Computed values

When Be_Al–Sc_Al in 2H-aluminum nitride (charge +1, spin 1, about C1 symmetry, nucleus: Al with 4 N at 1.85 to 1.94 Å, 3.81 Å from the atom with the most spin) is calculated with HSE06 hybrid DFT (remark: the isotropic part lacks core polarization), the smallest-magnitude principal value of the ²⁷Al hyperfine tensor is -11.5 MHz, the principal ²⁷Al hyperfine coupling of second-largest magnitude is -13.7 MHz and the principal ²⁷Al hyperfine coupling of largest magnitude is -14.4 MHz. When the point defect Mo_Al in alpha-aluminum oxide (space group R3̄c) (charge +1, spin 1, about C1 symmetry, nucleus: Al with 6 O at 1.85 to 1.98 Å, 3.55 Å from the atom with the most spin, mean of 2 alike) is calculated with HSE06 hybrid DFT (remark: the isotropic part lacks core polarization), the smallest-magnitude principal value of the ²⁷Al hyperfine tensor is 4.44 MHz, the principal ²⁷Al hyperfine coupling of second-largest magnitude is 4.54 MHz and the principal ²⁷Al hyperfine coupling of largest magnitude is 6.65 MHz.